Calculated properties

[r2SCAN with HSE06's shift] amorphous As₄₁Sb₂₀Te₃₀Se₉ (remark: a learned potential made the glass; this method failed a lab check: Tauc gap, between like materials): calculated Tauc band gap = 0.646 eV
[r2SCAN with HSE06's shift] amorphous 50Ta₂O₅·25La₂O₃·25Nb₂O₅ (remark: a learned potential made the glass): calculated Tauc band gap = 4.47 eV, index of refraction (n) for 633 nm light = 2.083
[r2SCAN with HSE06's shift] amorphous 71SiO₂·18.3B₂O₃·10.7ZnO (remark: a learned potential made the glass): calculated Tauc band gap = 6.55 eV, index of refraction (n) for 633 nm light = 1.491
[r2SCAN with HSE06's shift] amorphous La73Si17Hf10 oxide (remark: a learned potential made the glass): calculated Tauc band gap = 5.43 eV, index of refraction (n) for 633 nm light = 1.986
[r2SCAN with HSE06's shift] amorphous Hf₀.₇₈Lu₀.₂₂O₀.₇₅₆N₀.₇₅₆ (remark: a learned potential made the glass): calculated Tauc band gap = 3.32 eV, index of refraction (n) for 633 nm light = 2.445
[r2SCAN with HSE06's shift] amorphous Ge₄₀Se₆₀ (remark: a learned potential made the glass; this method failed a lab check: Tauc gap, between like materials): calculated Tauc band gap = 1.29 eV
[r2SCAN with HSE06's shift] amorphous 62.5GeO₂·25Bi₂O₃·12.5BaO (remark: a learned potential made the glass): calculated Tauc band gap = 4.00 eV, index of refraction (n) for 633 nm light = 2.001
[r2SCAN with HSE06's shift] amorphous Hf₀.₈₈Si₀.₁₂O₀.₈N₀.₈ (remark: a learned potential made the glass): calculated Tauc band gap = 3.29 eV, index of refraction (n) for 633 nm light = 2.424
[r2SCAN with HSE06's shift] amorphous 50GeO₂·50SiO₂ (remark: a learned potential made the glass): calculated Tauc band gap = 5.57 eV, index of refraction (n) for 633 nm light = 1.536
[r2SCAN with HSE06's shift] amorphous Si74K19Al7 oxide (remark: a learned potential made the glass): calculated Tauc band gap = 6.68 eV, index of refraction (n) for 633 nm light = 1.481
[r2SCAN with HSE06's shift] amorphous Si68Ca20B12 oxynitride with 60% N (remark: a learned potential made the glass): calculated Tauc band gap = 4.80 eV, index of refraction (n) for 633 nm light = 1.844
[r2SCAN with HSE06's shift] amorphous Si₀.₆₄B₀.₃₆O₁.₄₃₉N₀.₂₅₄ (remark: a learned potential made the glass): calculated Tauc band gap = 5.80 eV, index of refraction (n) for 633 nm light = 1.531